film of trigonal Ag₂BaS₂ (0001) on cubic SrSe (100); r²SCAN+rVV10; separation work 0.702 J/m2; shortest distance across the interface 2.69 Å; interfacial dipole shift 0.756 eV
film of cubic TiN (100) on α-CdP₂ (100); r²SCAN+rVV10 (remark: this method failed a lab check: work of separation); separation work 0.700 J/m2